Formula & Space group & Case & Method & Remark & Surface energy γ [J m⁻²] & measured \\
\hline
GeSiO4 & Pc & (0 1 0) face, t_film = 7.1 Å & PBEsol & - & 1.52 & - \\
alpha-Ga2O3 & R-3c & (0001) face, t_film = 6.7 Å & PBE & doubtful: it includes the strain energy of another functional's geometry & 1.52 & - \\
LaAgSb2 & P4/nmm & (100) surface, 8.8 Å film & PET-OMAD-S (machine-learned potential) & - & 0.76 & - \\
TiGeSi & C2/c & (001) surface, 8.7 Å film & SevenNet-l3i5 (machine-learned potential) & - & 1.43 & - \\
YLaO3 & P-3m1 & (11-20) face, t_film = 7.5 Å & r2SCAN+D3(BJ)-ATM & - & 1.38 & - \\
marcasite FeTe2 & Pnnm & (110) surface, 11.9 Å film & r2SCAN & doubtful: it includes the strain energy of another functional's geometry & 1.03 & - \\
NbTiGe2 & Cmmm & (1 0 0) face, t_film = 7.2 Å & PET-OMAD-S (machine-learned potential) & - & 1.84 & - \\
Heusler Co2MnSi & Fm-3m & (1 1 0) face, t_film = 7.9 Å & PBEsol & - & 2.49 & - \\
cubic InN & - & (1 1 0) face, t_film = 10.6 Å & PET-OMAD-S (machine-learned potential) & - & 1.45 & - \\
Hg2SSe & P3m1 & (11-20) face, t_film = 4.3 Å & SevenNet-l3i5 (machine-learned potential) & - & 0.06 & - \\
ZrHfN2 & I41/amd & (0 0 1) face, t_film = 6.8 Å & rev-vdW-DF2 & - & 1.88 & - \\
V4TiSi3 & I4/mcm & (1 0 1) face, t_film = 8.5 Å & PET-OMAD-S (machine-learned potential) & - & 2.32 & - \\
orthorhombic tridymite (SiO2) & C2221 & (110) surface, 4.4 Å film & SevenNet-0 (machine-learned potential) & - & 0.54 & SiO2 (amorphous): mean surface energy = 0.259 J/m² (296 K, surface enthalpy, dried precipitated silica gel, heat of solution calorimetry) \\
FeNiB2 & Amm2 & (010) surface, 5.8 Å film & PET-OMat-S (machine-learned potential) & - & 2.83 & - \\
alpha-VSr2O4 & I4/mmm & (0 0 1) face, t_film = 6.4 Å & PBEsol & doubtful: it includes the strain energy of another functional's geometry & 0.70 & - \\
Fe3Re & P63/mmc & (10-11) face, t_film = 8.8 Å & PBEsol & doubtful & 3.89 & - \\
Pb2W & P6222 & (0001) face, t_film = 5.1 Å & PBE & - & 0.35 & - \\
Si2CGe & P3m1 & (11-20) face, t_film = 3.4 Å & PBEsol & - & 0.52 & - \\
Rb2SiF6 & Fm-3m & (1 1 0) face, t_film = 12.2 Å & PBEsol & doubtful: it includes the strain energy of another functional's geometry & 0.17 & - \\
TiHfO4 & I-4m2 & (1 0 0) face, t_film = 5.8 Å & PBE & doubtful: it includes the strain energy of another functional's geometry & 0.75 & - \\
hcp Pd & P63/mmc & (10-10) surface, 9.6 Å film & PET-OMat-S (machine-learned potential) & - & 1.28 & Pd (fcc, Fm-3m): mean surface energy = 2.1 J/m² \\
face-centered cubic Sr & - & (0 0 1) face, t_film = 15.0 Å & RPBE & doubtful: it includes the strain energy of another functional's geometry & 0.30 & - \\
WMoN2 & P63/mmc & (11-20) surface, 7.0 Å film & PBE & doubtful: it includes the strain energy of another functional's geometry & 2.37 & - \\
In & P63/mmc & (0001) face, t_film = 5.4 Å & WC & doubtful: it includes the strain energy of another functional's geometry & 0.44 & In (I4/mmm): mean surface energy = 0.674 J/m² (high temperature, near melting point) \\
TaAlO4 & C2/m & (1 1 0) face, t_film = 3.6 Å & SevenNet-0 (machine-learned potential) & - & 0.71 & - \\
Au2O3 & Fdd2 & (0 1 0) face, t_film = 9.7 Å & SevenNet-l3i5 (machine-learned potential) & - & 0.86 & - \\
Zn2Mg3O5 & Immm & (0 1 0) face, t_film = 6.4 Å & PBEsol+U & doubtful: it includes the strain energy of another functional's geometry & 1.08 & - \\
Pb6S5Se & C2/m & (1 0 0) face, t_film = 6.4 Å & r2SCAN & doubtful: it includes the strain energy of another functional's geometry & 0.67 & - \\
CdPdO3 & Cc & (0 1 0) face, t_film = 14.2 Å & PBEsol & - & 0.52 & - \\
NbTaN2 & P-3m1 & (10-10) face, t_film = 5.0 Å & PBEsol & - & 2.33 & - \\
NiAs-type PbPt & - & (11-20) face, t_film = 8.6 Å & PBEsol & - & 0.89 & - \\
scheelite-type YAsO4 & - & (0 0 1) face, t_film = 5.6 Å & r2SCAN & - & 0.91 & - \\